Calculated properties

* GeSi5N8 (space group Pm, no. 6): PET-OMat-S (machine-learned potential) volume 11 Å³ per atom
* Zn2GeHfO6 (space group R3, no. 146): AM05 calculated smallest direct gap 2.996 eV
* PbFCl-type calcium hydride bromide, +1% biaxial strain in the (001) plane: revPBE+D3(BJ) (remark: doubtful: it relaxed to a cell whose proportions differ from the given one's by over 8%) energy relative to the unstrained cell 0.635 meV/atom, mean in-plane stress, positive in tension 0.561 GPa
* intermetallic Mg7Ni8Al3 (space group C2/m, no. 12): PBE lattice constant a 8.647 Å, lattice constant b 5.066 Å, lattice constant c 11.90 Å, β of the conventional cell 91.80 °
* Hf3Co3Ge2Si (space group P-62m): PBEsol density of states within about 0.2 eV of the Fermi level 0.701 states/eV per atom, spin polarisation near the Fermi level 0.74 %, largest spin moment on one atom 0.126 μB
* NaLaSn2O6 (space group Fm-3m), at 10 GPa: HSE06@PBE calculated band gap 4.2 eV
* indium gallium aluminum phosphide (InGa4AlP6) (space group P3m1, no. 156): r2SCAN calculated band gap 1.4 eV
* Mg2Hg4S3Te3 (space group P3m1, no. 156): PET-MAD-S 1.6 (machine-learned potential) lowest optical phonon at the zone centre (negative if imaginary) 14.91 cm⁻¹
* CsSnClIBr (space group P4/mmm, no. 123), +2.4% uniaxial strain along [100]: PBE hole mass (harmonic mean over directions) 0.067 m_e, uniaxial stress, positive in tension 0.803 GPa
* GaTaO4 (gallium orthotantalate) (space group Cmc21, no. 36): PBE (remark: doubtful) hole mass (harmonic mean over directions) 1.451 m_e
* gallium aluminum arsenide (GaAl2As3) (space group Imm2, no. 44): PBEsol (remark: without LO-TO splitting) top optical phonon 356 cm⁻¹
* monoclinic hafnium dioxide (space group P21/c, no. 14), +2% uniaxial strain along [010]: PBE (remark: doubtful) hole mass (harmonic mean over directions) 2.678 m_e
* Au2O3 (digold trioxide) (space group Fdd2, no. 43): r2SCAN (remark: doubtful) energy of formation -0.2 eV per atom [experiment: formation enthalpy = -3 kcal/mol]
* cadmium zinc gallium oxide (CdZnGa4O8) (space group F-43m, no. 216): PBE (remark: doubtful: it includes the strain energy of another functional's geometry) energy of formation -1.7 eV per atom
* CdMg3S3Te (space group P3m1), +2% biaxial strain in the (0001) plane: r2SCAN strain normal to the (0001) plane -1.796 %
* tungsten molybdenum sulfide (W2MoS6), nanosheet, +0.8% uniaxial strain in its plane, at right angles to a shortest lattice vector: PBE ionization potential 5.6 eV